Compound & Space group & Case & Theory & Remark & Result \\
\hline
intermetallic Al3Ir & P63/mmc & freestanding 0.85 nm (11-20) film, 4 atomic layers & r²SCAN & this method missed its lab check on elements' work functions & work function 4.67 eV \\
reaction Hf(CH3O)(MeCp)2N* → Hf(MeCp)2N* + CH3O* on Hf/N-terminated HfN(100) & - & - & harmonic transition-state theory on rev-vdW-DF2 & this method missed its lab check on barriers & log10 of the forward rate constant in s⁻¹ (200 °C) 0.6; log10 of the forward rate constant in s⁻¹ (300 °C) 2.9; log10 of the forward rate constant in s⁻¹ (400 °C) 4.6 \\
reaction Ru(chd)* → Ru* + chd* on Al/Ru-terminated RuAl(110) & - & chd: 1,3-cyclohexadiene & rev-vdW-DF2 & this method puts whole depositions too far uphill & reaction energy (each species adsorbed separately) 0.25 eV \\
reaction Ni(CH2CHCH2)2* → Ni(CH2CHCH2)(CH2CCH2)* + H* on Ni-terminated δ-Ni2Si(100) (axes b < a < c) precovered with 7.6 H per nm² & - & 1.05 nm² cell & r2SCAN+rVV10//rev-vdW-DF2 & the same calculation in rev-vdW-DF2 missed its lab check on clean surfaces' barriers; the layer rearranges into a higher form than its reference, and a lower one may exist; the barrier may be too low, as DFT didn't follow the whole path; it binds differently on the clean surface & energy of the transition state less that on the clean surface, both relative to the gas 0.72 eV \\
ligand substitution [Cu(C3H4N2)2(H2O)4]²⁺ + C3H4N2 ⇄ [Cu(C3H4N2)3(H2O)2]²⁺ + 2 H2O in aqueous medium & - & ligand, in any protonation state: imidazole & ωB97M-V/SMD//B3LYP-D4 with no outer waters & this method missed its lab check; the method's mean absolute error on like measurements is 9.3 log units & log10 of the binding constant at 25 °C 5.5; standard Gibbs energy of reaction at 25 °C -31.2 kJ/mol \\
alpha-quartz SiO2 & P3221 & Al on Si's site next to S on O's site, charge 0, spin 1/2, about C1 symmetry, nucleus: Al with 3 O at 1.69 to 1.71 Å and 1 S at 2.33 Å, part of the defect, 2.33 Å from the atom with the most spin & PBEsol on HSE06 geometries & - & quadrupole coupling eQVzz/h of ²⁷Al 19.0 MHz; net spin on the atom (in its Voronoi cell) -0.005 electrons \\
Co(CH2CHCH2)(CO)3(ads) on CoSi2(111) (Si-term., 5.4 CH3/nm² preadsorbed) & - & 1.49 nm² cell & rev-vdW-DF2 & this method missed its lab check on clean surfaces; the surface itself rearranges; it binds differently on the clean surface & change in adsorption energy from the clean surface (positive if weaker) -1.14 eV \\
intermetallic Ni2AuSn4 & R-3m & - & PBEsol + Boltzmann transport & the same calculation in r2SCAN missed its lab check & electron mean free path at 295 K, as ρλ over the phonon-limited resistivity (along a) 12.0 nm; electron mean free path at 295 K, as ρλ over the phonon-limited resistivity (along c) 11.3 nm; current-weighted electron mean free path at 295 K (along a) 13.2 nm; current-weighted electron mean free path at 295 K (along c) 13.0 nm \\